| formula | case | theory | remark | result |
|---|---|---|---|---|
| F_O in amorphous In-Ga-Zn-O (In:Ga:Zn = 1:3:2) | at an O site originally bonded to Ga at 1.84 Å, Ga at 1.85 Å, Zn at 1.99 Å | DFT-HSE06 | a learned potential made the glass; not checked against measurements; one site in one model; the ion has left its site, so it's more like an interstitial near a neutral vacancy | (+/-) transition level below the conduction band -0.19 eV |
| O$_{2}$ interstitial in amorphous Ga$_{2}$O$_{3}$ | at a site beside a void where it rests at charge 0 as a triplet O2 molecule, with O bonded to no metal, and O bonded to no metal | HSE06 (relaxed in HSE06) | a learned potential made the glass; not checked against measurements, and a related check on crystals missed; one site in one model | (0/2-) transition level below the conduction band 1.16 eV; (0/-) acceptor level below the conduction band 1.18 eV; (-/2-) double acceptor level below the conduction band 1.14 eV |